Crystal  System  Functional  Remark  Result
gaseous As(SiH3)  name: (silyl)arsenic  binary-encounter-Bethe (BEB) theory on Hartree-Fock orbitals with an ωB97M-V threshold  not checked against measurements  total electron-impact ionization cross section Q_ion(10 eV) 0.256 Å²; total electron-impact ionization cross section Q_ion(12 eV) 1.11 Å²; total electron-impact ionization cross section Q_ion(15 eV) 2.55 Å²; total electron-impact ionization cross section Q_ion(20 eV) 4.78 Å²; total electron-impact ionization cross section Q_ion(30 eV) 7.47 Å²; total electron-impact ionization cross section Q_ion(50 eV) 8.87 Å²
4-layer stack of InSe in AbbA CaaC AccA CbbC stacking  sites lettered from the bottom, anions in capitals  rev-vdW-DF2 with spin-orbit coupling  not checked against measurements  calculated band-gap energy 0.60 eV